{"formula": "HfTi2SSe5", "sg": "P3m1", "xc": "DFT (r2SCAN)", "density of states within about 0.2 eV of the Fermi energy [states/eV per atom]": 0.150}
{"formula": "CuGePS", "sg": "R3m", "case": "shear strain of +4.5% between the [0001] and [1-100] directions", "xc": "DFT (r2SCAN)", "density of states within about 0.2 eV of the Fermi energy [states/eV per atom]": 0.043, "strain energy per atom [meV atom⁻¹]": 5.075, "stress in shear [GPa]": 1.906}
{"formula": "Ni7AlGe2", "sg": "I4/mmm", "case": "-0.75% isotropic strain within the (001) plane", "xc": "DFT (r2SCAN)", "density of states within about 0.2 eV of the Fermi energy [states/eV per atom]": 0.480, "strain energy per atom [meV atom⁻¹]": 0.840, "average in-plane stress (tensile positive) [GPa]": -1.197}
{"formula": "NbRuCoPt", "sg": "Pmmm", "case": "ε_biax = +3% in the (001) plane, all other strains zero", "xc": "SCAN", "density of states within about 0.2 eV of the Fermi energy [states/eV per atom]": 0.635, "mean magnitude of the group velocity on the Fermi surface [10⁵ m/s]": 3.798}
{"formula": "Li3LuBi2", "sg": "P-3m1", "xc": "r²SCAN-L", "density of states within about 0.2 eV of the Fermi energy [states/eV per atom]": 0.068}
{"formula": "Mn2Ir", "sg": "C2/m", "case": "at 6 GPa", "xc": "BEEF-vdW", "density of states within about 0.2 eV of the Fermi energy [states/eV per atom]": 1.009}
{"formula": "MgCo2BiO6", "sg": "R3", "case": "under 4 GPa", "xc": "TM", "density of states within about 0.2 eV of the Fermi energy [states/eV per atom]": 0.373}
{"formula": "Ta2P", "sg": "I4/mcm", "xc": "hybrid DFT (HSE06)", "density of states within about 0.2 eV of the Fermi energy [states/eV per atom]": 0.531}